DFT results

Formula, Case, Method, Remark, log10 of the upper limit to the rate constant in s⁻¹ at 300 °C in 100 Pa of N2
gas-phase reaction ZnI2 → ZnI + I, -, a collision-limit estimate on PBE0-D3(BJ) with Lindemann falloff, not checked against measurements, -16.4
gas-phase reaction Al(EtCp)(CH3)2 → Al(EtCp)(CH3) + CH3, -, a collision-limit estimate on ωB97M(2)//PBE0-D3(BJ) with Lindemann falloff, not checked against measurements, -11.6
gas-phase reaction Rh(cod)Cp → Rh(cyclo[CH2CH2CHCHCH2CHCHCH])Cp + H, "cod: 1,5-cyclooctadiene", a collision-limit estimate on PBE0-D3(BJ) with Lindemann falloff, not checked against measurements, -15.5
gas-phase reaction BH2Br → BH2 + Br, -, a collision-limit estimate on PBE0-D3(BJ) with Lindemann falloff, not checked against measurements, -28.2
gas-phase reaction MoH2Cp2 → MoH2Cp + Cp, -, a collision-limit estimate on r2SCAN-D4//PBE0-D3(BJ) with Lindemann falloff, not checked against measurements; a ground state's spin is unsure; the products need a change of spin, -19.6
the gas-phase reaction Al(N(CH3)2)2(Me-amd) → Al(N(CH3)2)2 + Me-amd, "Me-amd: N,N'-dimethylacetamidinate", a collision-limit estimate on r2SCAN-D4//PBE0-D3(BJ) with Lindemann falloff, not checked against measurements, -21.6
gas-phase reaction [CH3][N]1[SiH]2[N]([CH3])[C]12[CH3] → [CH3][N]1[SiH]2[N][C]12[CH3] + CH3, -, a collision-limit estimate on ωB97M(2)//PBE0-D3(BJ) with Lindemann falloff, not checked against measurements, -7.4
gas-phase reaction Al(CH3)ClF → AlClF + CH3, -, a collision-limit estimate on ωB97M-V//PBE0-D3(BJ) with Lindemann falloff, not checked against measurements, -15.5
gas-phase reaction Mo(PhEt)2 → Mo(cyclo[C(CH2)CHCHCHCHCH])(PhEt) + CH3, PhEt: ethylbenzene, a collision-limit estimate on r2SCAN-D4//PBE0-D3(BJ) with Lindemann falloff, not checked against measurements, -5.9
gas-phase reaction WF6 → WF5 + F, -, a collision-limit estimate on PBE0-D3(BJ) with Lindemann falloff, not checked against measurements, -24.7
gas-phase reaction SiF2I2 → SiF2I + I, -, a collision-limit estimate on CCSD(T)//PBE0-D3(BJ) with Lindemann falloff, not checked against measurements, -12.7
the gas-phase reaction cyclo[C(CH2CH3)CH2CH2CH2CH2CH] → cyclo[C(CH2CH3)CH2CH2CH2CHCH] + H, -, a collision-limit estimate on CCSD(T)//PBE0-D3(BJ) with Lindemann falloff, not checked against measurements, -14.8
gas-phase reaction CH3CHNH → CH2CHNH + H, -, a collision-limit estimate on PBE0-D3(BJ) with Lindemann falloff, not checked against measurements, -17.0
gas-phase reaction WOI3 → WI3 + O, -, a collision-limit estimate on r2SCAN-D4//PBE0-D3(BJ) with Lindemann falloff, not checked against measurements, -47.1
gas-phase reaction WBr3 → WBr2 + Br, -, a collision-limit estimate on ωB97M(2)//PBE0-D3(BJ) with Lindemann falloff, not checked against measurements; a ground state's spin is unsure, -19.7
gas-phase reaction cyclo[C(CH(CH3)2)CH2CH2C(CH3)CHCH] → cyclo[C(CH3)CH2CH2C(CHCH3)CHCH] + CH3, -, a collision-limit estimate on r2SCAN-D4//PBE0-D3(BJ) with Lindemann falloff, not checked against measurements, -2.1